Computed values

Rb₂NaAs (space group P6₃/mmc); PBEsol; E_f -0.33 eV per atom
Ta₃NbC(110) slab (space group C2/m), 12.5 Å film; PBEsol; density of electronic states g(E) within roughly 0.2 eV on either side of the Fermi level 0.763 states/eV per atom
Ba₃NF₃ (space group P2₁/m), Se on the N site, 1 in 4; LDA (remark: doubtful: the moment doesn't fit the electron count, so bands are partly filled on this k-mesh); calculated largest eigenvalue gap in the neighborhood of the Fermi level 0.830 eV; calculated HOMO-LUMO gap 0.000 eV
Ca2Pd3Sb2 (space group C2/m), neutral Pd vacancy (6-fold site), 28-atom cell; r²SCAN; density of electronic states g(E) within roughly 0.4 eV on either side of the Fermi level 0.407 states/eV per atom
La₂LuScO₆ (space group P6̄m2); SevenNet-0 (machine-learned potential); E_f -3.56 eV per atom
NiAg₁₁Sn₄ (space group Pmm2), In on the Sn site (site 1 of 4), 1 in 8; PBEsol; ΔE_sub -0.11 eV
SrZrGeO₅ (space group C2/c), neutral Sr vacancy, 32-atom cell; CAM-B3LYP (remark: doubtful); calculated largest eigenvalue gap in the neighborhood of the Fermi level 5.157 eV
MgPb₄S₄Se (space group C2/m); MACE-MPA-0 (machine-learned potential) (remark: without LO-TO splitting); ω_max(Γ) 240 1/cm
Pd₁₂Se₁₅Cl (space group Pm); LDA; density of electronic states g(E) within roughly 0.4 eV on either side of the Fermi level 0.547 states/eV per atom
Ca3ZnAl3Sn2 (space group P-62m), (10-10) surface, 6.3 Å film; PBEsol; calculated bandgap energy 0.00 eV
Hf₄Ta₂Al₃C₃ (space group C2/c), neutral Al on the Ta site, 24-atom cell; HSE06; density of electronic states g(E) within roughly 0.4 eV on either side of the Fermi level 0.278 states/eV per atom
Hf5C4N (space group I4/m); optPBE-vdW (remark: doubtful: it includes the strain energy of another functional's geometry); E_f -1.29 eV per atom
Co₂AlSi₂ (space group P3̄m1), Sc on the Al site, 1 in 9; PBEsol; ΔE_sub 0.47 eV
Ti5Mo3 (space group Pmm2); PBEsol; density of electronic states g(E) within roughly 0.4 eV on either side of the Fermi level 1.429 states/eV per atom
Mg3Y3IrZn2 (space group P31m); r²SCAN; density of electronic states g(E) within roughly 0.4 eV on either side of the Fermi level 0.901 states/eV per atom
FeCo₂AlC (space group P2/m), Mo on the Fe site, 1 in 6; r2SCAN+rVV10; density of electronic states g(E) within roughly 0.4 eV on either side of the Fermi level 0.601 states/eV per atom; spin polarization around the Fermi energy -32.79 %; net spin magnetisation per cell 20.54 μ_B; largest local magnetic moment (spin contribution) 2.127 μ_B